Relaxed structures from a DFT study of interstitial Li at the P core of the 30° Shockley partial in GaP (F-43m)

They can include metastable forms and reference structures, such as a clean host or a free molecule. Learned potentials proposed many of the starting structures, and made any amorphous part.

The defect in the dipole's cell (Ga288LiP288, charge +1), relaxed in r2SCAN:
577
Lattice="20.6184 -18.908 0.9328 19.5518 18.908 -0.8187 0 0 15.4207" pbc="T T T"
P 12.016 9.047 -0.343
Ga 27.619 9.828 -0.276
P 16.535 5.896 -0.174
Ga 25.44 6.669 -0.196
P 18.74 9.031 -0.155
P 25.41 9.028 -0.2
Ga 14.263 9.824 -0.222
P 14.285 12.189 -0.197
P 21.071 2.741 -0.066
Ga 16.603 3.54 -0.11
Ga 23.288 3.527 -0.091
P 23.223 5.886 -0.144
Ga 18.768 6.673 -0.143
Ga 20.967 9.81 -0.149
P 20.967 12.171 -0.114
Ga 23.189 12.947 -0.14
Ga 16.527 12.968 -0.124
P 23.213 15.309 -0.063
Ga 21.182 0.383 0.045
P 16.588 15.329 -0.04
Ga 18.826 16.128 -0.012
P 12.474 -0.443 0.139
Ga 14.631 0.397 0.051
Ga 25.828 -2.747 0.23
Ga 12.495 -2.81 0.276
P 28.168 -6.67 0.388
P 30.426 -3.449 0.389
Ga 10.315 -6.062 0.45
Ga 30.409 -5.835 0.481
P 10.346 -3.746 0.455
P 8.068 -6.736 0.57
Ga 5.862 -2.795 0.689
Ga 32.693 -2.702 0.828
P 5.907 -0.414 0.824
Ga 3.765 0.426 0.959
P 39.634 -0.41 1.07
Ga 37.429 0.396 1.123
P 32.868 -0.356 1.229
P 4.06 2.774 1.161
Ga 6.33 3.552 1.221
P 6.386 5.909 1.318
Ga 33.161 3.602 1.442
P 33.198 5.952 1.477
Ga 8.642 6.669 1.502
P 9.216 -0.603 1.613
P 10.99 2.698 1.626
P 30.951 2.885 1.609
Ga 28.757 6.728 1.611
P 28.741 9.076 1.631
Ga 10.896 9.863 1.56
Ga 13.22 3.533 1.733
P 13.164 5.894 1.659
P 26.558 5.9 1.724
Ga 15.405 6.678 1.739
P 15.387 9.04 1.718
Ga 24.301 9.805 1.738
P 17.725 2.746 1.84
P 24.405 2.745 1.84
Ga 19.951 3.528 1.85
Ga 26.615 3.537 1.777
P 19.885 5.887 1.793
Ga 22.109 6.667 1.784
P 22.079 9.027 1.774
Ga 17.623 9.819 1.77
P 17.636 12.181 1.805
P 24.296 12.164 1.769
Ga 19.866 12.964 1.823
P 28.887 -0.392 1.883
Ga 24.536 0.386 1.937
P 19.916 15.328 1.906
Ga 22.14 16.122 1.889
P 15.652 -0.401 2.031
P 22.324 -0.405 1.973
Ga 11.308 0.373 1.992
Ga 17.864 0.391 1.99
P 18.005 -16.143 2.123
Ga 20.222 -15.341 2.095
P 20.234 -3.544 2.106
Ga 15.779 -2.759 2.132
Ga 22.458 -2.761 2.109
P 20.292 -12.982 2.165
Ga 15.859 -12.181 2.222
Ga 22.52 -12.192 2.178
P 15.866 -9.826 2.245
P 22.548 -9.833 2.202
Ga 18.085 -9.043 2.203
Ga 24.784 -9.05 2.245
P 18.066 -6.685 2.186
P 24.778 -6.689 2.219
Ga 20.289 -5.902 2.171
P 13.573 -3.562 2.22
P 26.973 -3.536 2.198
Ga 29.205 -2.709 2.24
Ga 30.939 0.627 2.243
Ga 13.612 -5.923 2.262
Ga 27.015 -5.896 2.289
Ga 9.191 -2.893 2.306
P 29.28 -9.862 2.392
Ga 11.417 -9.078 2.371
P 11.404 -6.727 2.397
P 31.533 -6.667 2.444
Ga 6.956 -5.964 2.512
P 6.975 -3.61 2.562
Ga 7.221 0.391 2.628
Ga 33.786 -5.911 2.653
P 33.837 -3.55 2.737
Ga 36.1 -2.779 2.829
P 2.728 -0.413 2.874
Ga 0.529 0.404 2.923
P 36.334 -0.42 3.032
Ga 34.14 0.362 3.128
P 7.503 2.711 3.128
P 34.245 2.753 3.327
Ga 32.094 6.719 3.425
Ga 9.785 3.451 3.477
Ga 29.884 3.695 3.548
P 9.777 5.838 3.459
P 29.856 6.019 3.539
P 12.016 9.045 3.513
Ga 12.017 6.667 3.561
Ga 14.26 9.828 3.634
Ga 27.631 9.831 3.578
P 14.353 2.742 3.702
P 27.726 2.756 3.697
Ga 16.593 3.53 3.748
P 16.53 5.889 3.682
P 23.229 5.889 3.709
Ga 18.764 6.67 3.713
Ga 25.447 6.678 3.657
P 18.741 9.031 3.7
P 25.416 9.037 3.655
Ga 20.97 9.814 3.706
P 14.278 12.195 3.661
P 20.979 12.178 3.739
Ga 16.52 12.969 3.735
Ga 23.204 12.962 3.711
Ga 27.801 0.373 3.827
P 21.075 2.743 3.786
Ga 23.29 3.529 3.762
P 16.573 15.331 3.825
P 23.258 15.33 3.782
Ga 18.809 16.127 3.845
P 19.005 -0.403 3.909
P 25.605 -0.406 3.904
Ga 14.48 0.392 3.929
Ga 21.212 0.386 3.891
P 21.329 -16.137 4.012
Ga 23.562 -15.334 4.023
Ga 19.116 -2.76 4.025
P 12.235 -0.419 4.034
Ga 16.897 -15.347 4.067
P 16.958 -12.983 4.134
P 23.639 -12.977 4.106
Ga 19.177 -12.192 4.1
P 19.197 -9.832 4.127
Ga 21.423 -9.046 4.126
P 21.41 -6.688 4.108
Ga 16.953 -5.907 4.115
Ga 23.642 -5.907 4.131
P 16.902 -3.549 4.055
P 23.588 -3.55 4.059
Ga 12.443 -2.774 4.135
Ga 25.817 -2.756 4.092
Ga 25.881 -12.192 4.167
P 25.916 -9.829 4.186
Ga 14.757 -9.052 4.184
P 14.738 -6.697 4.174
P 28.172 -6.666 4.242
P 30.441 -3.445 4.239
P 12.545 -9.846 4.266
Ga 28.161 -9.041 4.292
Ga 10.261 -5.907 4.313
Ga 30.414 -5.831 4.334
P 10.224 -3.514 4.322
P 8.061 -6.719 4.427
Ga 5.935 -2.794 4.536
P 6.191 -0.423 4.634
Ga 32.73 -2.733 4.67
Ga 3.947 0.396 4.748
Ga 31.008 0.624 4.724
P 39.575 -0.41 4.934
Ga 37.373 0.398 5.004
P 4.094 2.759 4.994
Ga 6.349 3.541 5.046
P 33.058 -0.413 5.076
P 6.396 5.903 5.158
Ga 33.182 3.608 5.277
P 33.206 5.956 5.333
Ga 8.647 6.669 5.345
P 30.986 2.87 5.426
Ga 10.897 9.865 5.413
P 10.949 2.674 5.502
P 13.153 5.877 5.518
Ga 28.753 6.734 5.491
P 28.74 9.079 5.495
Ga 13.201 3.51 5.596
Ga 26.606 3.541 5.613
P 19.887 5.887 5.647
P 26.554 5.903 5.579
Ga 15.397 6.669 5.594
Ga 22.111 6.667 5.637
P 15.384 9.033 5.571
P 22.078 9.026 5.629
Ga 17.622 9.814 5.624
Ga 24.299 9.803 5.593
P 24.289 12.162 5.628
P 29.064 -0.342 5.729
P 17.73 2.746 5.692
P 24.398 2.745 5.696
Ga 19.954 3.529 5.703
P 17.638 12.177 5.656
Ga 19.868 12.963 5.673
P 19.921 15.328 5.749
Ga 22.147 16.12 5.724
P 15.675 -0.406 5.827
P 22.301 -0.407 5.843
Ga 17.88 0.391 5.811
Ga 24.504 0.386 5.817
Ga 20.212 -15.338 5.944
P 17.992 -16.141 5.981
P 20.288 -12.979 6.021
Ga 22.515 -12.184 6.028
P 18.065 -6.685 6.047
Ga 20.288 -5.903 6.029
P 13.577 -3.568 6.041
P 20.23 -3.546 5.967
Ga 15.783 -2.764 5.971
Ga 22.453 -2.763 5.968
Ga 11.187 0.366 6.036
Ga 15.864 -12.178 6.076
P 15.867 -9.823 6.105
P 22.549 -9.826 6.057
Ga 18.086 -9.042 6.06
Ga 24.785 -9.041 6.1
P 24.785 -6.68 6.074
Ga 13.617 -5.928 6.102
Ga 27.025 -5.883 6.143
P 26.996 -3.518 6.051
Ga 29.234 -2.677 6.088
P 29.282 -9.862 6.244
Ga 11.418 -9.084 6.193
P 11.409 -6.735 6.187
P 31.531 -6.664 6.3
Ga 6.95 -5.975 6.38
Ga 9.161 -2.898 6.369
Ga 33.782 -5.908 6.518
P 6.95 -3.623 6.457
P 33.826 -3.545 6.615
P 2.755 -0.409 6.637
Ga 36.085 -2.767 6.695
Ga 0.549 0.403 6.726
Ga 7.089 0.41 6.684
P 36.268 -0.403 6.928
Ga 34.055 0.42 7.05
P 7.474 2.74 6.99
P 9.164 -0.602 7.05
P 34.233 2.785 7.193
Ga 9.77 3.474 7.342
P 9.77 5.853 7.315
Ga 32.087 6.725 7.279
Ga 29.891 3.591 7.383
P 29.872 5.95 7.386
Ga 12.017 6.672 7.416
P 12.017 9.048 7.367
Ga 27.62 9.825 7.435
P 27.708 2.772 7.543
P 16.536 5.897 7.536
Ga 25.44 6.669 7.515
P 25.41 9.028 7.511
Ga 14.264 9.825 7.488
P 14.287 12.19 7.514
Ga 27.879 0.419 7.62
P 14.376 2.742 7.554
P 21.071 2.741 7.644
Ga 16.603 3.541 7.6
Ga 23.288 3.527 7.619
P 23.222 5.886 7.566
Ga 18.769 6.674 7.568
P 18.741 9.033 7.555
Ga 20.968 9.813 7.561
P 20.969 12.175 7.595
Ga 16.528 12.969 7.586
Ga 23.189 12.955 7.568
P 23.213 15.322 7.642
P 25.665 -0.394 7.73
P 16.59 15.331 7.67
Ga 18.829 16.129 7.694
Ga 23.551 -15.327 7.822
P 12.48 -0.443 7.844
P 18.966 -0.401 7.772
Ga 14.637 0.397 7.759
Ga 21.181 0.383 7.755
P 21.329 -16.139 7.856
Ga 16.896 -15.343 7.928
P 16.885 -3.544 7.913
P 23.597 -3.543 7.912
Ga 19.103 -2.758 7.881
Ga 25.828 -2.747 7.94
P 16.958 -12.98 7.991
P 23.642 -12.976 7.951
Ga 19.176 -12.19 7.956
Ga 25.887 -12.199 8.007
P 19.2 -9.83 7.983
P 25.916 -9.834 8.037
Ga 14.746 -9.049 8.04
Ga 21.425 -9.044 7.981
P 14.723 -6.691 8.032
P 21.415 -6.686 7.963
Ga 16.942 -5.904 7.972
Ga 23.647 -5.902 7.986
Ga 12.499 -2.812 7.986
P 12.526 -9.826 8.123
Ga 28.161 -9.045 8.145
P 28.169 -6.669 8.098
P 30.426 -3.449 8.099
Ga 10.319 -6.072 8.158
Ga 30.409 -5.834 8.191
P 10.352 -3.756 8.158
P 8.069 -6.739 8.281
Ga 5.864 -2.792 8.4
Ga 32.693 -2.702 8.538
P 5.918 -0.398 8.547
Ga 3.739 0.408 8.603
P 39.643 -0.408 8.774
Ga 37.435 0.396 8.831
P 4.046 2.797 8.848
P 32.868 -0.356 8.94
Ga 6.355 3.581 8.883
P 6.388 5.925 9.024
Ga 33.161 3.603 9.152
P 33.198 5.952 9.188
Ga 8.649 6.673 9.206
P 9.271 -0.641 9.308
P 10.989 2.698 9.334
P 30.951 2.885 9.32
Ga 28.758 6.727 9.321
P 28.742 9.074 9.342
Ga 10.899 9.864 9.269
Ga 13.225 3.534 9.443
P 13.165 5.894 9.369
P 26.559 5.9 9.434
Ga 15.406 6.679 9.45
P 15.387 9.04 9.428
Ga 24.3 9.807 9.447
Ga 26.615 3.537 9.487
P 19.885 5.887 9.503
Ga 22.11 6.668 9.494
P 22.079 9.028 9.485
Ga 17.624 9.82 9.481
P 17.637 12.182 9.515
P 24.294 12.168 9.477
Ga 19.867 12.966 9.533
P 28.887 -0.392 9.593
Ga 24.536 0.386 9.647
P 17.726 2.746 9.551
P 24.406 2.745 9.55
Ga 19.951 3.529 9.56
P 19.916 15.332 9.615
Ga 22.141 16.123 9.596
P 15.653 -0.4 9.742
P 22.323 -0.405 9.683
Ga 11.339 0.381 9.705
Ga 17.865 0.391 9.701
P 18.005 -16.143 9.831
Ga 20.22 -15.336 9.797
P 20.234 -3.544 9.817
Ga 15.781 -2.759 9.842
Ga 22.458 -2.761 9.819
P 20.291 -12.979 9.874
Ga 15.859 -12.181 9.932
Ga 22.517 -12.19 9.882
P 22.548 -9.832 9.912
Ga 18.085 -9.043 9.913
P 18.066 -6.685 9.897
P 24.778 -6.689 9.929
Ga 20.289 -5.902 9.881
P 13.575 -3.563 9.931
P 26.973 -3.536 9.909
Ga 29.205 -2.709 9.95
P 15.866 -9.826 9.955
Ga 24.784 -9.049 9.954
Ga 13.613 -5.924 9.973
Ga 27.015 -5.896 9.999
Ga 9.202 -2.927 10.019
Ga 30.939 0.627 9.953
P 29.282 -9.859 10.102
Ga 11.418 -9.079 10.082
P 11.405 -6.728 10.109
P 31.534 -6.665 10.154
Ga 6.957 -5.967 10.223
P 6.975 -3.609 10.272
Ga 7.347 0.331 10.322
Ga 33.787 -5.91 10.363
P 33.838 -3.549 10.447
Ga 36.102 -2.778 10.538
P 2.737 -0.4 10.58
Ga 0.526 0.404 10.63
P 36.337 -0.419 10.74
Li 5.164 1.681 10.743
Ga 34.142 0.362 10.837
P 7.51 2.707 10.821
P 34.246 2.753 11.037
Ga 32.094 6.72 11.136
Ga 9.823 3.463 11.2
P 9.775 5.843 11.17
P 29.856 6.018 11.25
P 12.016 9.045 11.223
Ga 29.884 3.694 11.259
Ga 12.022 6.669 11.273
Ga 14.261 9.828 11.345
Ga 27.632 9.831 11.288
P 14.354 2.742 11.413
P 27.726 2.756 11.408
P 16.53 5.889 11.393
P 23.23 5.889 11.419
Ga 18.765 6.671 11.424
Ga 25.447 6.679 11.367
P 18.741 9.032 11.41
P 25.416 9.038 11.364
Ga 20.97 9.814 11.416
P 14.278 12.195 11.372
P 20.979 12.179 11.449
Ga 16.52 12.969 11.445
Ga 23.203 12.962 11.422
Ga 27.801 0.373 11.537
P 21.076 2.743 11.496
Ga 16.594 3.53 11.459
Ga 23.291 3.529 11.472
P 16.573 15.331 11.535
P 23.254 15.334 11.493
P 19.005 -0.402 11.62
P 25.605 -0.406 11.614
Ga 14.484 0.392 11.642
Ga 21.212 0.386 11.601
Ga 18.809 16.126 11.556
P 21.315 -16.136 11.722
Ga 23.528 -15.309 11.736
Ga 19.116 -2.76 11.735
Ga 16.897 -15.347 11.777
P 16.958 -12.983 11.844
P 23.637 -12.965 11.818
Ga 19.176 -12.191 11.811
P 19.196 -9.831 11.838
Ga 21.423 -9.046 11.836
P 21.41 -6.688 11.818
Ga 16.953 -5.907 11.826
Ga 23.642 -5.907 11.842
P 16.902 -3.549 11.766
P 23.588 -3.55 11.77
Ga 12.447 -2.775 11.846
Ga 25.817 -2.756 11.803
P 12.238 -0.419 11.751
Ga 25.882 -12.191 11.878
P 25.916 -9.829 11.896
Ga 14.757 -9.052 11.895
P 14.738 -6.697 11.885
P 30.441 -3.445 11.949
P 12.545 -9.846 11.978
Ga 28.162 -9.041 12.003
P 28.172 -6.666 11.953
Ga 10.264 -5.911 12.027
Ga 30.414 -5.832 12.044
P 10.229 -3.517 12.041
P 8.062 -6.72 12.137
Ga 5.932 -2.793 12.244
P 6.185 -0.406 12.333
Ga 32.73 -2.733 12.38
Ga 31.008 0.624 12.434
P 39.577 -0.41 12.644
Ga 3.868 0.342 12.557
Ga 37.373 0.398 12.714
P 4.071 2.756 12.727
P 33.06 -0.413 12.785
Ga 6.363 3.547 12.795
P 6.394 5.905 12.87
Ga 33.182 3.608 12.988
P 33.206 5.956 13.044
P 30.987 2.869 13.137
Ga 8.65 6.669 13.063
Ga 10.897 9.864 13.125
P 10.95 2.673 13.223
P 13.153 5.877 13.23
Ga 28.753 6.735 13.201
P 28.74 9.08 13.205
Ga 13.205 3.511 13.309
Ga 26.606 3.542 13.323
P 26.554 5.904 13.289
Ga 15.398 6.669 13.305
Ga 22.111 6.667 13.347
P 15.383 9.032 13.282
P 22.078 9.026 13.339
Ga 17.621 9.812 13.335
Ga 24.299 9.803 13.303
P 24.289 12.162 13.338
P 29.065 -0.342 13.439
P 17.731 2.746 13.403
P 24.398 2.745 13.406
Ga 19.955 3.529 13.413
P 19.887 5.887 13.357
P 17.636 12.174 13.367
Ga 19.865 12.959 13.385
Ga 22.14 16.1 13.445
P 15.675 -0.406 13.541
Ga 17.88 0.391 13.522
Ga 24.504 0.386 13.528
P 19.914 15.322 13.461
P 22.301 -0.407 13.554
P 17.991 -16.141 13.692
Ga 20.209 -15.334 13.662
P 20.286 -12.977 13.732
Ga 22.511 -12.18 13.746
Ga 20.288 -5.903 13.74
P 20.23 -3.546 13.678
Ga 15.783 -2.764 13.682
Ga 22.453 -2.763 13.679
Ga 15.864 -12.178 13.787
P 15.867 -9.823 13.815
P 22.548 -9.824 13.768
Ga 18.086 -9.042 13.771
Ga 24.786 -9.042 13.813
P 18.065 -6.685 13.758
P 24.785 -6.681 13.784
Ga 13.618 -5.927 13.813
P 13.578 -3.568 13.754
P 26.996 -3.519 13.761
Ga 29.234 -2.677 13.798
Ga 11.18 0.361 13.753
Ga 11.418 -9.082 13.905
P 11.409 -6.733 13.902
Ga 27.025 -5.884 13.853
P 29.281 -9.863 13.955
P 31.531 -6.665 14.011
Ga 6.949 -5.972 14.087
Ga 9.159 -2.89 14.085
Ga 33.781 -5.909 14.229
P 6.948 -3.619 14.164
P 33.825 -3.546 14.326
Ga 36.084 -2.767 14.406
P 2.731 -0.432 14.424
Ga 0.532 0.405 14.445
Ga 7.085 0.41 14.399
P 36.267 -0.403 14.638
P 7.468 2.736 14.727
P 9.156 -0.596 14.77
Ga 34.055 0.42 14.76
P 34.233 2.785 14.904
P 9.768 5.851 15.029
Ga 32.086 6.725 14.989
Ga 9.768 3.472 15.065
Ga 29.891 3.591 15.094
P 29.871 5.95 15.096
Ga 12.015 6.671 15.129
Ga 27.879 0.419 15.33
P 14.376 2.742 15.267
P 27.708 2.772 15.253
P 25.666 -0.394 15.441
P 18.966 -0.401 15.483
P 21.328 -16.139 15.568
Ga 16.896 -15.343 15.641
Ga 23.551 -15.327 15.612
P 16.885 -3.544 15.624
P 23.597 -3.543 15.622
Ga 19.103 -2.758 15.592
P 16.958 -12.981 15.702
P 23.641 -12.975 15.662
Ga 19.176 -12.19 15.67
Ga 25.888 -12.204 15.732
P 19.2 -9.831 15.694
P 25.916 -9.838 15.749
Ga 21.425 -9.044 15.694
P 14.723 -6.691 15.743
P 21.415 -6.685 15.673
Ga 16.942 -5.904 15.683
Ga 23.647 -5.902 15.696
P 12.526 -9.826 15.833
Ga 14.746 -9.049 15.751
Ga 28.16 -9.046 15.858
